Computed values

At the harmonic transition-state theory on RPBE//rev-vdW-DF2 level, the loss of one H atom from adsorbed CH3CH2CH2CH3 to the Rh(211) surface, leaving CH3CH2CH2CH2* and H* shows a log10 of the backward rate constant in s⁻¹ (300 °C, per site at unit coverages) of 5.7 and a log10 of the reaction probability per collision from the gas (300 °C) of -11.6. At the LDA level, tetragonal HfO2:Si (P42/nmc, Si at 6.25% of cations) (coherent with the (111) plane of the polar phase at +3% biaxial strain, in its own most stable orientation, one SQS supercell (Hf30Si2O64)) (remark: the same calculation in r2SCAN+rVV10 missed its lab check; the tetragonal cell is distorted, and is tetragonal only on average) shows an energy relative to the monoclinic film of -4.5 meV per formula unit. At the r²SCAN level, a Zn atom (bonded to 4 O; 3.37 Å from the defect) at an O vacancy holding one H (charge +1; as H on metal; the missing O was bonded to 1 Ga and 2 Zn; nearest metals Zn at 1.9 Å, Zn at 2.1 Å, Ga at 2.1 Å, Zn at 2.8 Å and In at 3.3 Å) in non-crystalline InGaZnO4 (remark: such values missed their lab check; a learned potential made the glass; includes a lasting rearrangement of the glass; the sign means little, as η is near 1) shows a quadrupole coupling C_Q of ⁶⁷Zn of 20.5 MHz and a field-gradient asymmetry η of 0.97. According to DD-r2SCAN, a cobalt substitutional on magnesium (CoMg) in MgO (global-minimum configuration found for each charge state) (remark: not checked against measurements) has a relaxation volume (charge 0) of 0.9 Å³. At the r2SCAN+rVV10 level, Mo(CO)6 adsorbed on a full inhibitor layer of acetic acid (bound by AcOH → C2H3O2* + ½ H2; 7.4 per nm²), less one molecule per cell, on bare W(110) (1.48 nm² cell) (remark: not checked against measurements) shows a molecular adsorption energy (negative if bound) of -0.37 eV. According to RPBE on rescaled rev-vdW-DF2 geometries, aluminum replacing one host atom in the outermost plane of the palladium (100) surface (remark: the same calculation in rev-vdW-DF2 missed its lab check on pure metals) has a substitution energy (Al taken from solid Al, Pd returned to solid Pd) of -2.31 eV and a segregation energy (from the like site 3.9 Å deep, negative if this site is favored) of 0.45 eV. At the rev-vdW-DF2 level, SiIN(C(CH3)(NCH(CH3)2))(CH(CH3)2) adsorbed on Co/Si-terminated CoSi(100) shows a shortest bond from adsorbate N to surface Si of 1.97 Å, a shortest bond from adsorbate H to surface Co of 1.82 Å, a shortest bond from adsorbate Si to surface Co of 2.19 Å, a shortest bond from adsorbate Si to surface Si of 2.62 Å, a shortest bond from adsorbate I to surface Co of 2.67 Å and a longest C-C bond length within the adsorbate of 1.53 Å. According to r2SCAN+rVV10, pseudomorphic Pd on clean W-terminated WC(0001) (remark: this method missed its lab check on wetting) has a binding energy per atom of the first monolayer against free atoms (positive if bound) of 5.30 eV. According to PBEsol + Landauer transport, the B20 CoSi(001) / 7 atomic planes of N-terminated rock-salt TiN(111) / B20 CoSi(001) junction (listed from the bottom up, matched at 5:12:5 surface cells, strained by up to 2.4%, each crystal's close-packed rows turned from the last one's by 7° then 7°) (remark: the same calculation in r2SCAN missed its lab check on sharp joins of pure metals; an idealized interface; may not be converged; sensitive to the cell, as the crystal has few channels; its magnetic state is unsure) has a specific resistance of 33.2 fΩ m², a mean electron reflection probability of 70.8 % and a Landauer conductance per area of 0.02130 ×10¹⁵ S/m². According to TASK on r2SCAN geometries, Ga-substituted Si3Ge (P-4m2, 2.08% of Ge atoms replaced, dopant density 2.5×10²⁰ cm⁻³) (ordered alloy supercell, periodic charge-neutral doping, pristine r2SCAN lattice constants, SOC not included) (remark: the same calculation in HSE06 missed its lab check) has an optical effective mass along c (undoped host with as many holes in rigid bands) of 0.284 m_e and an optical effective mass perpendicular to c (undoped host with as many holes in rigid bands) of 0.287 m_e. At the r2SCAN+rVV10//rev-vdW-DF2 level, AlF2 on Mo(111) (remark: the same calculation in rev-vdW-DF2 missed its lab check) shows a formation energy (against Al(s), HF(g) and H2(g)) of -5.33 eV. According to ωB97M-V//ωB97X-D3(BJ), gaseous Cr(CO)2 (name: dicarbonylchromium) (remark: spin-contaminated; a ground state's spin is unsure; lacks the spin-orbit correction) has a change in the anion's energy on relaxing from the neutral's geometry of -0.14 eV. At the r2SCAN-D4/SMD//B3LYP-D4 level, aqueous-phase water attack on the phosphosilicate glass (PSG) model cluster PO(OH)2-OSi(OH)3 with rupture of the P–O bond (pure water, 3 explicit water molecules added, via the associative pathway) (remark: this method missed its lab check; the change with temperature is unreliable) shows a log10 of the Eyring rate per bond in s⁻¹ (80 °C, in pure water) of -7.0 and a log10 of the Eyring rate per bond in s⁻¹ (160 °C, in pure water) of -3.5. According to HISS, a boron substitutional on silicon (BSi) in α-quartz SiO2 (spin magnetic moments of 2 and 1 μB in charge states +1 and 0, respectively, metastable in charge state +1) (remark: the same atoms are lower as another defect; this method missed its lab check) has a transition level above valence band (+1/0) of 0.44 eV and a transition level below conduction band (+1/0) of 8.53 eV. At the PBEsol + Boltzmann transport with a constant mean free path level, CaRu2As2 in I4/mmm (r2SCAN structure) (remark: the same calculation in r2SCAN missed its lab check) shows an ordinary weak-field Hall coefficient at 295 K (negative if electron-like) (field along a) of 2.35 ×10⁻¹⁰ m³/C, an ordinary weak-field Hall coefficient at 295 K (negative if electron-like) (field along c) of -4.35 ×10⁻¹⁰ m³/C and an ordinary weak-field Hall coefficient at 295 K (negative if electron-like) (averaged over directions) of 0.116 ×10⁻¹⁰ m³/C. At the HSE06 ΔSCF on r2SCAN+rVV10 geometries level, a C atom (in C5H7O2, which has no bond to the surface; bonded to 3 H and C; one of 2 alike) of reacted acetylacetone (enol) (split into C5H7O2 (with no bond to the surface) and H (on N)) on NH2- and NH-covered beta-phase Si3N4(0001) (6.0 and 6.0 per nm², respectively) (adsorbed at a surface density of 0.67 × 10¹⁴ per cm²) (remark: not checked against measurements; other products may be lower) shows a core-level C 1s binding-energy shift (relative to C bonded to 3 H and C in gaseous Hacac, 1.49 Å from its heavy neighbour) of -2.29 eV. According to HISS, a dangling bond of N3≡Ga• type near the Si3N4 interface with both polar faces of GaN (0.6 Å into the GaN from interface 1, the Ga face, (0001), of GaN against Si3N4, total charge 0, reaction: Ga• + H2 → Ga-H + H) (remark: one path at one site in one model; a route with other bond changes is lower; the released atom ends up bonded, not free; an end point may not be fully relaxed; more than one step, with one saddle converged; not checked against measurements) has a reverse barrier of 0.36 eV. At the rev-vdW-DF2 on r2SCAN+rVV10 geometries level, single Au atom on freestanding pristine monolayer 1T-HfS2 (remark: the same calculation in r2SCAN+rVV10 missed its lab check; may not be converged) shows a binding energy (at its deepest site, against the free atom, positive if bound) of 1.18 eV and an energy relative to the free atom (at the transition state for passing through) of 1.15 eV. At the r²SCAN level, Ge-doped In2O3 (Ia-3, 6.25% of In sites substituted, 1.9×10²¹ cm⁻³) (neutral dopants periodically arranged on sites of symmetry -3 with 6-fold oxygen coordination, undoped lattice constants from r2SCAN, SOC omitted) (remark: not checked against measurements; another form is close in energy, and other methods may prefer it) shows a Fermi level above the conduction band edge (undoped host with as many electrons in jellium) of 1.702 eV. At the r2SCAN+rVV10 level, Au2 cluster on Ru(0001) (lowest-energy 3D or upright configuration) shows a shortest Au-Au distance within the cluster of 2.50 Å, a shortest distance to a surface Ru atom of 2.67 Å, a net Bader charge on the cluster of -0.39 e, a net Hirshfeld spin moment on the cluster of 0.0 μB and an adhesion energy against the free cluster frozen in this shape (positive if bound) of 3.18 eV. According to B2GP-PLYP-D3(BJ)//ωB97X-D3(BJ), the electron-induced heterolysis SiOCl(OH) → SiOCl⁺ + OH⁻ in the gas phase (remark: not checked against measurements) has a thermochemical threshold energy at 0 K of 12.71 eV. According to r²SCAN, a silver substitutional on hafnium (AgHf) in monoclinic HfO2 in P21/c, no. 14 (overall spin moment 1 μB when the defect charge is -2, 0 μB when it is -3) (remark: such energies were too low in their lab check) has a vertical emission energy if radiative (electron capture at charge -2) of 1.10 eV and a vertical photoionization energy (electron release from charge -3) of 3.17 eV. According to r²SCAN, oxygen vacancy in 1:3:2 amorphous In-Ga-Zn oxide (In:Ga:Zn cation ratio) (remark: a learned potential made the glass; not checked against measurements) has a standard deviation over sites of the lowest single-hop barrier (charge +2, the vacancy moves) of 0.34 eV. At the harmonic transition-state theory on optB88-vdW//rev-vdW-DF2 level, the elementary step SiH3Cl* → SiH3* + Cl* at the Ni/Si-terminated (111) surface of NiSi (remark: the same calculation in rev-vdW-DF2 missed its lab check on barriers; a lower path, on which other bonds change too, may exist) shows a log10 of the forward rate constant in s⁻¹ (200 °C) of 6.1, a log10 of the forward rate constant in s⁻¹ (300 °C) of 7.1, a log10 of the forward rate constant in s⁻¹ (400 °C) of 7.8, a log10 of the backward rate constant in s⁻¹ (300 °C, per site at unit coverages) of -3.8 and a log10 of the reaction probability per collision from the gas (300 °C) of -4.5.